Task: estimate the DFT-r2SCAN result for Ba on Hf's site next to F on O's site in monoclinic HfO2 (P21/c).
Answer: lowest energy found relative to the nearest pair (charge -1, 4.87 Å apart) 0.78 eV and lowest energy found relative to the nearest pair (charge -1, 4.98 Å apart) 0.71 eV

Q: What does DFT-r2SCAN give for Zn on Ga's site next to a vacancy of N in wurtzite GaN (P63mc)?
A: The lowest energy found relative to the nearest pair (charge +2, 3.23 Å apart) is 0.74 eV, the lowest energy found relative to the nearest pair (charge +2, 3.73 Å apart) is 0.90 eV, the lowest energy found relative to the nearest pair (charge +2, 3.74 Å apart) is 0.93 eV and the lowest energy found relative to the nearest pair (charge +2, 4.54 Å apart) is 0.90 eV.

Q: What does DFT-r2SCAN give for a vacancy on the O sublattice adjacent to a Hf-for-Zr substitution in m-zirconia?
A: The lowest energy found relative to the nearest pair (charge +2, 3.61 Å apart) is 0.05 eV, the lowest energy found relative to the nearest pair (charge +2, 3.75 Å apart) is 0.01 eV, the lowest energy found relative to the nearest pair (charge +2, 3.96 Å apart) is 0.02 eV, the lowest energy found relative to the nearest pair (charge +2, 4.31 Å apart) is 0.01 eV, the lowest energy found relative to the nearest pair (charge +2, 4.57 Å apart) is 0.01 eV and the lowest energy found relative to the nearest pair (charge +2, 4.81 Å apart) is 0.02 eV.

Task: estimate the DFT-r2SCAN result for a Si-for-Sb substitution adjacent to a Si-for-Sb substitution in cubic gallium antimonide.
Answer: lowest energy found relative to the nearest pair (charge -2, 6.13 Å apart) -0.08 eV